Calculated properties

compound & space group & case & theory & remark & result \\
\hline
Sc$_2$HfZr$_3$Zn$_6$ & I4mm, no. 107 & - & DFT-r2SCAN & - & theoretical density 7.092 g/cm³; average nearest-neighbor distance ⟨d$_{NN}$⟩ 2.855 Å; unit-cell edge length a 4.668 Å; unit cell dimension c 20.08 Å; Zr–neighbour distance averaged over the 8 closest atoms 2.883 Å; Hf–neighbour distance averaged over the 8 closest atoms 2.868 Å \\
Ga2BN3 & Imm2 & (100) surface, 8.8 Å film & r2SCAN+rVV10 & doubtful: it includes the strain energy of another functional's geometry & E$_{surf}$ 1.79 J/m2 \\
MnPtGe & P-6m2 & - & DFT-PBEsol & without LO-TO splitting & highest optical phonon frequency at Γ 243 cm-1 \\
ThSi2-type YSi2 & I41/amd & - & r2SCAN+SOC & - & DOS near E$_F$ (about ±0.2 eV) 0.404 states/eV per atom \\
Rh3Ga & Pm-3m & (111) surface, 6.6 Å film & DFT (LDA) & - & E$_{surf}$ 1.91 J/m2 \\
RuFeIr$_4$ (110) & Pmmm, no. 47 & 4.4 Å thick film & DFT-PBEsol & - & E$_{surf}$ 2.61 J/m2 \\
antiferrodistortive strontium titanate & - & Ru replacing Sr (RuSr), 1/8 substitution & DFT-HSE06 & - & substitutional energy 8.01 eV \\
rock salt tantalum carbide & Fm$\bar{3}$m, no. 225 & In replacing Ta (InTa), 1/27 substitution & PET-OMat-S (machine-learned potential) & - & substitutional energy 5.14 eV \\
ZrScTi$_2$Ni$_8$Al$_4$ & I4/mmm, no. 139 & - & DFT-r2SCAN & - & theoretical density 6.376 g/cm³; average nearest-neighbor distance ⟨d$_{NN}$⟩ 2.546 Å; unit-cell edge length a 5.925 Å; unit cell dimension c 12.01 Å; Sc–neighbour distance averaged over the 14 closest atoms 2.789 Å; Zr–neighbour distance averaged over the 14 closest atoms 2.780 Å \\
RbAgBr$_3$ & I4/m, no. 87 & - & DFT-r2SCAN & - & DOS near E$_F$ (about ±0.4 eV) 0.236 states/eV per atom \\
CuInGa$_3$ & P2$_1$/m, no. 11 & - & DFT (LDA) & - & computed VBM–CBM gap 0.00 eV \\
FeCo$_8$Ni$_3$ & P$\bar{3}$1m, no. 162 & - & PBEsol+DMFT & - & largest long-lived d-shell local moment in the paramagnetic state 1.747 μ_B; maximum equal-time d-shell moment 2.364 μ_B; effective mass enhancement 2.287 \\